First-principles data

When a sheet of TiSnSe4 (-0.8% biaxial strain in its plane) is calculated with PET-MAD-S 1.6 (machine-learned potential), the energy relative to the unstrained structure is 1.217 meV atom⁻¹ and the average in-plane stress σ2D (+ tensile, − compressive) is -0.617 N/m.
When ordered Sn0.75Si0.25 (space group P-4m2) ((100) plane strained biaxially by -3%) is calculated with GGA-PBE, the energy relative to the unstrained structure is 16.26 meV atom⁻¹ and the mean in-plane stress σ∥ (positive = tensile) is -2.753 GPa.
When TiZrHf2S2Se6 (space group Cm) ((100) plane strained biaxially by +1.5%) is calculated with r²SCAN+D3(BJ), the energy relative to the unstrained structure is 4.695 meV atom⁻¹ and the mean in-plane stress σ∥ (positive = tensile) is 2.174 GPa.
We ran PET-OMat-S (machine-learned potential) on an atomically thin sheet of In2ZnS4 (ε = +3% along the shortest lattice translation, zero transverse strain) and found that its energy relative to the unstrained structure is 5.398 meV atom⁻¹ and its uniaxial stress as force per unit width (positive for tension) is 3.051 N/m.
When chalcopyrite AlCuS2 (uniaxial [100] strain of +4.5%, laterally clamped) is calculated with GGA-PBE (remark: doubtful), the energy relative to the unstrained structure is 11.87 meV atom⁻¹.
We ran GFN1-xTB (tight binding) on ZrTi3O8 (space group Cm) (+2.4% biaxial strain in the (100) plane) and found that its energy relative to the unstrained structure is 6.745 meV atom⁻¹ and its mean in-plane stress σ∥ (positive = tensile) is 3.873 GPa.
We ran LDA on In5PAs2Sb2 (space group R3m) ((0001) plane strained biaxially by +2%) and found that its energy relative to the unstrained structure is 7.733 meV atom⁻¹ and its mean in-plane stress σ∥ (positive = tensile) is 2.020 GPa.
When alpha-Ti (space group P63/mmc) (+2.4% biaxial strain in the (0001) plane) is calculated with PET-MAD-S 1.6 (machine-learned potential), the energy relative to the unstrained structure is 12.76 meV atom⁻¹ and the mean in-plane stress σ∥ (positive = tensile) is 4.793 GPa.